Calculated properties

DFT (PBEsol) predicts that InN₄Sc₂Y (I-4m2) ((001) plane strained biaxially by +2.25%, remaining dimensions unchanged) (remark: doubtful) has a strain energy of 15.64 meV/atom.
rigid-ion Morse (force field) gives GeO₆SiTi (P2) (ε_biax = -1% in the (001) plane) a strain energy of 1.553 meV/atom and an average in-plane stress (σxx + σyy)/2 (tensile > 0) of -1.486 GPa.
DFT (PBE) predicts that rutile (O₂Ti) (ε_biax = -1.5% in the (100) plane) has a strain energy of 4.793 meV/atom and an average in-plane stress (σxx + σyy)/2 (tensile > 0) of -4.774 GPa.
PET-OMAD-S (machine-learned potential) predicts that K2TaNbO6 (Pmm2) (+2.4% shear strain between [001] and [100]) (remark: doubtful: the cells may differ in a second way, such as a distortion that only some of them made, so their differences needn't come from the stated change) has a strain energy of 1.547 meV/atom and a shear stress τ of 2.009 GPa.
PET-OMAD-S (machine-learned potential) predicts that hollandite-type Ir₄KO₈ (I4/m) (ε_biax = -2% in the (001) plane) has a strain energy of 6.110 meV/atom and an average in-plane stress (σxx + σyy)/2 (tensile > 0) of -4.129 GPa.
GFN1-xTB (tight binding) gives wurtzite CuI (P6₃mc) (under uniaxial strain of +1.6% in the [0001] direction) a strain energy of 1.586 meV/atom and an applied uniaxial stress (σ > 0 for tension) of 1.077 GPa.
EAM (force field) gives AgCu₃Ti₄ (Amm2) (ε_biax = +1% in the (001) plane) (remark: doubtful: it relaxed to a cell whose proportions differ from the given one's by over 8%) a strain energy of 0.278 meV/atom and an average in-plane stress (σxx + σyy)/2 (tensile > 0) of 0.306 GPa.
MEAM (force field) predicts that Co₂FeMn (P2/m) (under uniaxial strain of +3% in the [100] direction) has a strain energy of 8.788 meV/atom and an applied uniaxial stress (σ > 0 for tension) of 7.997 GPa.
PET-OMAD-S (machine-learned potential) predicts that In2SbAs (P-4m2) (+3% biaxial strain in the (001) plane, other dimensions held) has a strain energy of 16.92 meV/atom and an average in-plane stress (σxx + σyy)/2 (tensile > 0) of 2.671 GPa.
SevenNet-l3i5 (machine-learned potential) predicts that Na2TaNbO6 (R3) (+1% biaxial strain in the (0001) plane) has a strain energy of 2.254 meV/atom and an average in-plane stress (σxx + σyy)/2 (tensile > 0) of 2.679 GPa.
PET-OMat-S (machine-learned potential) predicts that AlBNP (P3m1) (ε_biax = +1% in the (0001) plane) has a strain energy of 2.874 meV/atom and an average in-plane stress (σxx + σyy)/2 (tensile > 0) of 3.829 GPa.
r²SCAN+D3(BJ) predicts that cubic GaN (under uniaxial strain of +0.75% in the [111] direction) has a strain energy of 0.647 meV/atom and an applied uniaxial stress (σ > 0 for tension) of 2.839 GPa.
SevenNet-0 (machine-learned potential) predicts that GeO₈Si₂Sn (Imm2) (ε_biax = +2% in the (010) plane) has a strain energy of 14.54 meV/atom and an average in-plane stress (σxx + σyy)/2 (tensile > 0) of 11.61 GPa.
DFT (PBEsol) predicts that NaS₂Yb (R-3m) (under uniaxial strain of -1% in the [0001] direction) (remark: 4f levels left out) has a strain energy of 0.512 meV/atom and an applied uniaxial stress (σ > 0 for tension) of -0.663 GPa.
DFT (PBE) gives A15 AsV₃ (ε_biax = +1.5% in the (110) plane) a strain energy of 6.355 meV/atom and an average in-plane stress (σxx + σyy)/2 (tensile > 0) of 5.146 GPa.
EAM (force field) predicts that AlMo₂W (P2/m) ((100) plane strained biaxially by +1.6%, remaining dimensions unchanged) has a strain energy of 11.38 meV/atom and an average in-plane stress (σxx + σyy)/2 (tensile > 0) of 6.768 GPa.